Simulation summary

rev-vdW-DF2 run on Au4FBr3 (space group Cmm2, orthorhombic), V_F⁰, 32-atom supercell finished: calculated largest gap near EF = 0.875 eV, calculated gap between the highest occupied and lowest unoccupied levels = 0.000 eV